- m-HfO₂, complex of an interstitial hydrogen atom and nitrogen substituting for oxygen, charge +1, spin 1/2, on the O site with 3 Hf at a mean 2.08 Å, about C1 symmetry, nucleus: Hf with 6 O at 2.05 to 2.24 Å and 1 N at 2.17 Å, 2.17 Å from the atom with the most spin: DD-PBE0 on HSE06 geometries (remark: this charge is never the stable one) net spin within the atom's Voronoi cell -0.010 electrons
- diamond cubic Si (space group Fd-3m), In on Si's site next to interstitial Fe, charge +1, spin 2, about Cs symmetry, nucleus: Si with 4 Si at 2.36 Å, 5.93 Å from the atom with the most spin, mean of 2 alike: r2SCAN on HSE06 geometries net spin within the atom's Voronoi cell 0.022 electrons
- beta-Si₃N₄, interstitial oxygen atom, charge +1, spin 1/2, about C1 symmetry, nucleus: Si with 4 N at 1.69 to 1.80 Å, 1.8 Å from the atom with the most spin, the lower in isotropic coupling's size of 2 such: PBEsol on HSE06 geometries net spin within the atom's Voronoi cell 0.009 electrons
- 4H-SiC, complex of a silicon vacancy and titanium substituting for silicon, 4H polytype, charge -2, spin 1, on the hexagonal site of Si and the quasi-cubic site of Si, about Cs symmetry, nucleus: Ti with 4 C at 1.85 to 2.10 Å, part of the defect, 4.4 Å from the atom with the most spin: HSE06 net spin within the atom's Voronoi cell -0.006 electrons, d-orbital spin population in the atom's PAW sphere -0.007 electrons
- Si₂N₂O (space group Cmc2₁), complex of an interstitial hydrogen atom and a nitrogen-on-oxygen antisite, charge -1, spin 1/2, about Cs symmetry, nucleus: Si with 1 O at 1.63 Å and 3 N at 1.71 to 1.73 Å, 3.02 Å from the atom with the most spin, mean of 2 alike: r2SCAN on HSE06 geometries (remark: this charge is never the stable one) net spin within the atom's Voronoi cell 0.016 electrons
- quartz (SiO₂) (space group P3₂21), complex of fluorine substituting for oxygen and carbon substituting for silicon, charge 0, spin 1/2, about C1 symmetry, nucleus: Si with 4 O at 1.61 to 1.64 Å, 2.66 Å from the atom with the most spin: PBEsol on HSE06 geometries net spin within the atom's Voronoi cell 0.006 electrons
- GaAs, gallium–arsenic divacancy, charge -1, spin 1/2, about Cs symmetry, nucleus: Ga with 3 As at 2.47 Å, with the most spin: r2SCAN on HSE06 geometries (remark: this charge is never the stable one) net spin within the atom's Voronoi cell 0.419 electrons
- zinc-blende SiGe, silicon–germanium divacancy, an ordered alloy, charge -2, spin 1, about Cs symmetry, nucleus: Ge with 3 Si at 2.41 to 2.42 Å, with the most spin, mean of 2 alike: HSE06 net spin within the atom's Voronoi cell 0.320 electrons, Ns↑ − Ns↓ in the atom's PAW sphere 0.058 electrons, PAW-sphere p spin population of the atom 0.134 electrons, d-orbital spin population in the atom's PAW sphere 0.001 electrons